Calculated properties

B7N6P (I-4m2), +1.5% (001) biaxial strain by PET-OMAD-S (machine-learned potential) => E_strain 5.672 meV per atom, mean in-plane stress (negative in compression) 9.095 GPa
Na4Ag4SeSTe2 (I4mm), +3.6% (001) biaxial strain by GGA-PBEsol => E_strain 8.443 meV per atom, mean in-plane stress (negative in compression) 1.617 GPa
InBP2 (R3m), -1.2% (0001) biaxial strain by PET-OMAD-S (machine-learned potential) => E_strain 2.309 meV per atom, mean in-plane stress (negative in compression) -1.739 GPa
antiperovskite Sr3SnO (Pm-3m), -3% [110] uniaxial strain, lateral dimensions fixed by GGA-PBE => E_strain 7.889 meV per atom, tension-positive uniaxial stress -3.071 GPa
Sr2TiNbO6 (P4/mmm), ε_[100] = +1.5%, uniaxial by SevenNet-0 (machine-learned potential) => E_strain 2.150 meV per atom, tension-positive uniaxial stress 3.472 GPa
GeSi5 (Cm), +2.4% (001) biaxial strain by GGA-PBEsol => E_strain 14.16 meV per atom, mean in-plane stress (negative in compression) 4.175 GPa
In4P3As (R3m), +1% (0001) biaxial strain by GGA-PBEsol => E_strain 2.087 meV per atom, mean in-plane stress (negative in compression) 1.284 GPa
Cs2SnI6 (Fm-3m), -1% uniaxial strain along [001] by GGA-PBEsol => E_strain 0.069 meV per atom, tension-positive uniaxial stress -0.071 GPa